First-principles data

According to HSE06 on r2SCAN geometries, a Ga atom (bonded to 4 O; 3.82 Å from the defect) at an O vacancy holding two H (charge 0; as two H on metals; the missing O was bonded to 3 Ga; nearest metals Ga at 1.7 Å, Ga at 1.9 Å, Ga at 2.3 Å, Ga at 3.3 Å and Ga at 3.4 Å) in a-Ga-Zn-O (cation ratio Ga:Zn = 5:1) (remark: such values missed their lab check; a learned potential made the glass) has a ⁷¹Ga QCC (C_Q) of 15.1 MHz. According to r2SCAN+rVV10, SiH₂Cl₂ adsorbed on AlN(0001) with 3/4 ML F (three F per four top Al atoms) (coverage 1.00 per nm², reacted: split into SiH2Cl (on Al and F) and Cl (on Al), 1 Si-Cl bond opened) (remark: not checked against measurements; the slab has an unscreened polarization field; other products may be lower) has a ΔE_ads, reactive, from the gas phase (exothermic < 0) of -2.06 eV. According to HSE, interstitial zinc near the interface between amorphous HfO₂ and the underlying amorphous In₃GaZn₂O₈ (7.0 Å into the amorphous In3GaZn2O8 from interface 2, bonded to 4 O at charge +2) (remark: one site in one model) has a net spin moment, q = +2 of 0.00 Bohr magnetons, a shortest bond length of the Zn atom, to O, charge state +2 of 1.907 angstrom and an intrinsic atomic orbital (IAO) partial charge of Zn in charge state +2 of 1.52 e. According to rev-vdW-DF2//r2SCAN+rVV10, the etch step *W + *I → WI(g) (the W is an adatom, and takes I from the terrace) on W(110) with 0.9 I per nm² on its terrace (1.13 nm² cell) (remark: not checked against measurements; a higher saddle may lie on the way; the open-shell product is less sure; the saddle may be that of another motion) has an effective barrier including desorption, defined as the largest rise from any state to a later state of 7.84 eV. At the HSE06 on r2SCAN geometries level, an O atom (bonded to 1 In and 2 Ga; 2.60 Å from the defect) at interstitial H (charge -1; as H on metal; nearest metals In at 1.9 Å, Ga at 1.9 Å, Zn at 2.6 Å, Ga at 2.8 Å and Zn at 3.1 Å) in amorphous In-Ga-Zn oxide (In:Ga:Zn = 1:4:1) (remark: such values missed their lab check; a learned potential made the glass; usually not the lowest form at this charge; includes a lasting rearrangement of the glass) shows a ¹⁷O quadrupolar coupling constant C_Q of 4.99 MHz. At the transition-state theory with Eckart tunneling on PW6B95-D3(BJ)//ωB97X-D3(BJ) level, the reaction of MoO(CH₃O)₃Cl with CH₃OH to form MoO(CH₃O)₄ and HCl in the gas phase (remark: the same calculation in ωB97M-V missed its lab check on rates) shows a decadic logarithm of the reaction rate constant in cm³ per molecule per second at 100 °C in the high-pressure limit of -16.2, a decadic logarithm of the reaction rate constant in cm³ per molecule per second at 200 °C in the high-pressure limit of -16.0, a decadic logarithm of the reaction rate constant in cm³ per molecule per second at 300 °C in the high-pressure limit of -15.8 and a decadic logarithm of the reaction rate constant in cm³ per molecule per second at 400 °C in the high-pressure limit of -15.6. According to r2SCAN+rVV10, Sn(NMe2)4 adsorbed on bare GaAs(110) (intact molecule, surface coverage 0.74 nm^-2) (remark: partly dissociated, with a bond stretched by over 18%) has an adsorbate charge state from Bader charge analysis (net charge, electron gain negative) of -0.26 e and a shift in the local vacuum level above the surface upon adsorption of -0.99 eV. At the r²SCAN level, an O atom (bonded to 1 In and 2 Ga; 2.73 Å from the defect) at an O vacancy holding one H (charge -1; as H on metal; the missing O was bonded to 3 Ga; nearest metals Ga at 1.8 Å, Ga at 1.8 Å, Ga at 2.0 Å, Ga at 3.3 Å and Ga at 3.6 Å) in a-In-Ga-O (cation ratio In:Ga = 1:5) (remark: such values missed their lab check; a learned potential made the glass; metals trap two of the electrons, and in HSE06 such forms are almost never as stable as charge +1) shows a ¹⁷O quadrupolar coupling constant C_Q of 4.70 MHz and an electric field gradient asymmetry parameter of 0.34. According to r2SCAN+rVV10, a gain peak (mostly the N-H stretch of hydrogen-bonded NH bonded to two Si; the higher in wavenumber of 2 such) in the infrared difference spectrum (after less before, reacting groups only, field normal to the surface, 20 cm-1 line width) of the step N-H* + SiCl4 → N-SiCl3* + HCl on β-Si₃N₄(0001) with 6.0 NH₂/nm² and 6.0 NH/nm² (lateral cell size 1.5 nm²) (remark: not checked against measurements; the product may have lower forms) has an IR intensity gained per cell (single-line equivalent at equal height) of 16 km/mol. At the HISS level, interstitial hydrogen near the GeO₂/Ge(001) heterointerface (7.7 Å deep in the Ge from interface 2, bonds to 2 Ge at charge +1 vs. 1 Ge at charge -1) (remark: one site in one model; its depth differs with its charge; the same calculation in HSE06 missed its lab check) shows a (+1/-1) charge transition level above the Ge VBM of 0.57 eV. At the HSE06 on r2SCAN geometries level, an excess Zr atom in non-crystalline HfO₂ (mean of per-cell minimum-energy sites) (remark: not checked against measurements; a learned potential made the glass; charge or spin leaves the guest in some cells) shows a (3+/4+) level relative to the valence band maximum of 4.00 eV and a (0/1+) level relative to the valence band maximum of 4.63 eV. At the HISS level, an O vacancy with added F near the interface of Al2O3 on As-terminated In0.5Ga0.5As(001) (5.2 Å into the amorphous Al2O3 from interface 1, the upper As-terminated (001) face of In0.5Ga0.5As against Al2O3) (remark: one site in one model; shallow levels aren't counted) shows a stable charge state q for E_F anywhere in the In₀.₅Ga₀.₅As band gap of 1 e. At the RPBE//r2SCAN+rVV10 level, the etch step O3(g) → O (on 1 S) + O2 (near the surface, with no covalent bond to it) (O3 breaking its O-O bond) on monolayer MoS2 (1.40 nm² cell) (remark: not checked against measurements; a spin crossing wasn't calculated) shows an intrinsic activation energy (relative to the adsorbed reactant) of 0.70 eV, an energy of the TS referenced to the separated reactants of 0.80 eV and an effective barrier, defined as the largest rise from any state to a later state of 0.80 eV. According to HSE06 on r2SCAN geometries, a Ga atom (bonded to 4 O; to 5 O without the defect; 2.26 Å from the defect) at an O vacancy (charge +2; the missing O was bonded to 1 In, 1 Ga and 2 Zn; nearest metals Zn at 1.5 Å, Ga at 2.3 Å, In at 2.4 Å, Ga at 3.2 Å and Zn at 3.3 Å) in a-InGaZnO₄ (low density, 5.53 g/cc) (remark: such values missed their lab check; a learned potential made the glass; the sign means little, as η is near 1) has a ⁷¹Ga QCC (C_Q) of -14.6 MHz. At the GGA-PBEsol level, the solute Au on the (110) surface of Mo (Im-3m) (unreconstructed, with the step along [1-11], on the vicinal (5 4 -1) surface with terraces 11.5 Å wide, one Au per 8.1 Å of step, with Au as an adatom on the terrace) shows a vertical distance above the unrelaxed terrace plane of 1.99 angstrom and a shortest Au-Mo interatomic distance of 2.65 angstrom. According to CCSD(T)//ωB97X-D3(BJ), the reaction of HfI₄ with CH₃SH to form Hf(CH₃S)I₃ and HI in the gas phase (remark: the same calculation in ωB97M-V missed its lab check on activation energies; its basis overbinds saddles with such heavy atoms, so the barrier is probably too low) has a Δ‡H at 298 K (singlet PES, referenced to separated reactants) of 59.2 kJ mol⁻¹. At the RPBE on rescaled r2SCAN geometries level, fluorine trapped by the carbon vacancy in niobium(IV) carbide (NbC) (Fm-3m, no. 225) (6 Nb and 12 C around F, counting C vacancy formation relative to pure C, F supplied by HF with loss of H₂) (remark: not checked against measurements; the defect's cell may have distorted, which slightly raises its energy) shows an E_sol (no ZPE) of 0.72 eV and a dissolution energy with r2SCAN zero-point correction of 0.65 eV. According to rev-vdW-DF2, cyclo[C(CHCH₂)CHCHCHCH] on NiSi(010) with mixed Ni–Si termination (cell axes ordered b < a < c) (remark: this method missed its lab check) has an energy of formation from CH₄(g) and H₂(g) of 5.58 eV. According to r²SCAN, Al on Hf's site next to S on O's site in monoclinic HfO2 (P21/c) (charge -1, on the O site with 4 Hf at 2.14 to 2.25 Å) (remark: such values missed their lab check) has an initial-state shift in O 1s core-electron binding energy (ΔCEBE) from its perfect-crystal value, for a single atom 3.3 Å from the defect center of -0.16 eV, an initial-state shift in O 1s core-electron binding energy (ΔCEBE) from its perfect-crystal value, for a single atom 3.7 Å from the defect center of -0.27 eV, an initial-state shift in O 1s core-electron binding energy (ΔCEBE) from its perfect-crystal value, for a single atom 3.8 Å from the defect center of -0.27 eV, an initial-state shift in O 1s core-electron binding energy (ΔCEBE) from its perfect-crystal value, for a single atom 4.0 Å from the defect center of -0.15 eV and an initial-state shift in O 1s core-electron binding energy (ΔCEBE) from its perfect-crystal value, for a single atom 5.2 Å from the defect center of -0.33 eV. At the B2GP-PLYP-D3(BJ)//ωB97X-D3(BJ) level, the gas-phase dissociative ionization e⁻ + Cr(CO)5(NCMe) → Cr(CO)4(NCMe) + CO⁺ + 2 e⁻ (NCMe: acetonitrile) (remark: not checked against measurements) shows an E_th (thermochemical, 0 K) of 15.76 eV. At the r2SCAN+rVV10 level, polar orthorhombic Hf₀.₅Zr₀.₅O₂ (space group 29) with cation-site Er at 6.25% and compensating O vacancies on 1.56% of the O sublattice (Hf₁₅Zr₁₅Er₂O₆₃ SQS (one configuration), (111) film strained biaxially by +2%, collective polarization reversal with role reversal of polar and spacer layers) shows a mean distance moved by the anions relative to the cations of 0.484 angstrom and an effective charge per anion over the polarization reversal path of -1.95 e. According to RPBE at r2SCAN's lattice, the Al-H pair (Al_Ge–Hᵢ) in rutile germanium oxide (charge 0, C1 symmetry, local vibrational mode: the 3rd highest of 4, a bend or wag of H across its bond to O) (remark: may lie within the host's longitudinal optical band) has a ν_harm of 886 1/cm. At the PBEsol on r2SCAN geometries level, an excess Mo atom in non-crystalline La₂Si₂O₇ (q = +4 e, averaged over the simulation cells) (remark: not checked against measurements; a learned potential made the glass; a saddle is unconfirmed; a lower path may be missing) shows a migration barrier over 10 Å from the lowest-energy site of 5.49 eV. At the PW6B95-D3(BJ)//ωB97X-D3(BJ) level, the pre-reaction complex of the gas-phase protolysis SnCl₄ + CH₃CH(CH₃)OH → Sn(CH₃CH(CH₃)O)Cl₃ + HCl (singlet spin state) (remark: not checked against measurements) shows a ΔH(298 K) relative to separated reactants of -41.8 kJ mol⁻¹. According to r²SCAN, ZrO₂:N in the monoclinic P21/c phase, N on 3.12% of the anion sublattice, compensating V_O on 1.56% of sites (in-plane lattice fixed to that of the (111)-oriented polar phase under -2% biaxial strain, own lowest-energy orientation, Zr₃₂O₆₁N₂ supercell) (remark: not checked against measurements; the monoclinic phase is strongly distorted) has an energy referenced to the polar Pca21 film of -5.7 meV per formula unit. At the HSE06 ΔSCF on HSE06+D3(BJ) geometries level, an O atom (bonded to 2 Hf at 1.94 to 1.97 Å with an angle of 110°; 3.3 Å from the defect's centre; 1.3 Å into the amorphous HfO2 from the interface) at an O vacancy (charge 0; 4.2 Å into the amorphous HfO2 from the interface) in a stack of monolayer WSe₂ capped with amorphous HfO₂ (remark: atoms' shifts narrowly missed their lab check; one small model of the interface) shows an O 1s binding energy shift relative to the average inside the defect-free amorphous HfO₂ of -1.39 eV. According to GGA-PBEsol, the band of the N-C stretch of CH2 bonded to C and N (mixed with the N-C stretch of CH3 bonded to N; one mode per cell) at the reacting site after the step (O)2Hf(NEtMe)2* + H2O → (O)2Hf(NEtMe)(OH)* + HNEtMe (earlier: Hf(NEtMe)4 binds at O-H and loses NEtMe as HNEtMe, then the grafted group loses NEtMe as HNEtMe to another O-H) on amorphous SiO2 with 4.1 OH per nm² (1.5 nm² cell) (remark: one small patch, and a learned potential made the glass; the product may have lower forms) has an average bond length for the stretching mode of 1.461 angstrom. According to r2SCAN+rVV10, a single O adatom on the Rh(100) surface (remark: not checked against measurements; the program warned about an electronic state) has an adsorption energy relative to the free atom (negative = bound) of -5.151 eV. At the RPBE on r2SCAN+rVV10 geometries level, a metal–ferroelectric–metal stack (P4mm PbZr₀.₅Ti₀.₅O₃ (001) film, VN (001) electrodes, short-circuited) (17 cation planes thick, ending in (Zr,Ti)O2, ordered alloy, rock-salt VN strained to fit the film, abrupt single-domain model) (remark: the same calculation in r2SCAN+rVV10 missed its lab check; sensitive to spin; carriers spilled into the film in r2SCAN+rVV10, so barriers and fields reflect a pinned band edge, not the interface; includes any change in the interface's bonding) shows an electron barrier with polarization pointing away from the electrode minus that with it pointing toward the electrode of 0.72 eV. At the binary-encounter-Bethe (BEB) theory on G0W0 levels//ωB97X-D3(BJ) level, gaseous MnO (name: manganese monoxide) (remark: not checked against measurements) shows a total electron-impact ionization cross section Q_ion(70 eV) of 6.10 Å², a total electron-impact ionization cross section Q_ion(100 eV) of 6.17 Å², a total electron-impact ionization cross section Q_ion(200 eV) of 5.36 Å², a total electron-impact ionization cross section Q_ion(500 eV) of 3.46 Å² and a total electron-impact ionization cross section Q_ion(1000 eV) of 2.19 Å². According to B3LYP-D4/C-PCM, the fourth intermediate in the aqueous cleavage of the Si-N bond of Si(OSiH3)(NH2)2-NHSiH3 (a cluster model of silicon oxynitride) by H2F3⁻ (3 further explicit waters, etchant at 1 mol/L, associative path; at this point: adduct) has a length of the Si–N bond to the leaving group of 1.929 angstrom. At the r²SCAN level, an In atom (neighbours O at 2.06, 2.25, 2.27, 2.43 and 2.48 Å; H at 2.16 Å; nearest metal Ga at 2.99 Å; 1.9 Å from the defect) with the most spin in its sphere at an O vacancy with one H 2.7 Å away (charge 0; as H on metal; the missing O was bonded to 2 In and 2 Ga; the metals nearest to the vacant site are In at 1.9 Å, Ga at 2.1 Å, In at 2.2 Å, Ga at 2.5 Å and Ga at 3.6 Å) in a-In-Ga-O (cation ratio In:Ga = 2:1) (remark: not checked against measurements; a learned potential made the glass; this method's Ga and In couplings were 30 to 70% too small in two measured radicals; the isotropic part lacks core polarization; this form is never the stable one in HSE06) shows a Fermi contact term for ¹¹⁵In of 3063 MHz, a smallest-magnitude principal value of the ¹¹⁵In hyperfine tensor of 2996 MHz, a ¹¹⁵In hyperfine coupling tensor principal component (intermediate in magnitude) of 3000 MHz and a principal ¹¹⁵In hyperfine coupling constant of greatest magnitude of 3192 MHz.